## surface step Ru(CH3CH(CH2)CH3)Cl(CO)3* → Ru(CH3C(CH2)CH3)Cl(CO)3* + H* on the Al/Ru-terminated RuAl(110) slab
rev-vdW-DF2 results
C–H distance in the transition state, breaking bond: 1.64 Å
absolute value of the transition-state imaginary frequency, frozen slab: 868 cm-1
net Bader charge of the adsorbate at the transition state: -2.50 e
ZPE(TS) − ZPE(reactant state): -0.19 eV